According to ωB97X-D3(BJ), the abstraction SiCl(CH3)3(g) + H(g) → SiCl(CH2)(CH3)2(g) + H2(g) has a 298 K reaction entropy at 1 bar of 33.9 J/(mol K) and a vibrational zero-point term in ΔrH of -9.4 kJ/mol.
According to ωB97X-D3(BJ), the gas-phase silylation Ti(N(CH3)2)3Cp + SiH4 → Ti(N(CH3)2)2(SiH3)Cp + HN(CH3)2 has a 298 K reaction entropy at 1 bar of 29.5 J/(mol K) and a vibrational zero-point term in ΔrH of 12.0 kJ/mol.
At the ωB97X-D3(BJ) level, the protonolysis reaction RhCl(PF3)2(g) + HI(g) → RhI(PF3)2(g) + HCl(g) shows a 298 K reaction entropy at 1 bar of -7.2 J/(mol K) and a vibrational zero-point term in ΔrH of 2.2 kJ/mol.
At the ωB97X-D3(BJ) level, the gas-phase addition WO2Cl2 + H2 → W(OH)2Cl2 shows a 298 K reaction entropy at 1 bar of -84.2 J/(mol K) and a vibrational zero-point term in ΔrH of 25.2 kJ/mol.